Compound  Space group  Functional  Remark  Result  expt.
MgHgTh2N4  Pmm2  SCAN  doubtful: it includes the strain energy of another functional's geometry  heat of formation -1.06 eV atom⁻¹  -
TaLaCa2O6  R-3, No. 148  GAM  -  static dielectric constant κ 52.4  TaLaCa2O6 (P21/c): static permittivity 23 (ceramic, at microwave frequency)
YRbSeTe  R3m, No. 160  TASK  -  computed bandgap energy 2.65 eV  -
FePb2  I4/mcm  HISS  doubtful; without LO-TO splitting  maximum zone-center phonon frequency (no LO-TO splitting) 153 1/cm  -